{"compound": "InGaZnO₄ (amorphous)", "system": "O atom (bonded to 1 In, 1 Ga and 2 Zn; 3.41 Å from the defect) at an O vacancy holding one H (charge +1; as H on metal; the missing O was bonded to 1 In, 1 Ga and 1 Zn; nearest metals Ga at 1.7 Å, Zn at 2.1 Å, In at 2.3 Å, Zn at 2.8 Å and Zn at 3.0 Å)", "method": "r2SCAN meta-GGA", "remark": "such values missed their lab check; a learned potential made the glass", "¹⁷O quadrupole coupling C_Q (eQV_zz/h) [MHz]": 2.72, "quadrupolar asymmetry parameter ηQ": 0.24}